First-principles data

Within a learned potential, on a structure that the potential relaxed and DFT didn't, Ni2PdN in P63/mmc is found to have a volume of the MLFF-optimized structure without DFT optimization of 10.60 A^3/atom, an energy of formation ΔEf from a machine-learned interatomic potential at the geometry optimized with that potential rather than DFT of 0.154 eV per atom and a ML-potential decomposition energy (negative if stable, structure relaxed by the potential and not by DFT) of 189 meV/atom.
Within a learned potential, on a structure that the potential relaxed and DFT didn't, NaAl3B8 in P6/mmm is found to have a volume of the MLFF-optimized structure without DFT optimization of 9.06 A^3/atom, an energy of formation ΔEf from a machine-learned interatomic potential at the geometry optimized with that potential rather than DFT of -0.065 eV per atom and a ML-potential decomposition energy (negative if stable, structure relaxed by the potential and not by DFT) of 61 meV/atom.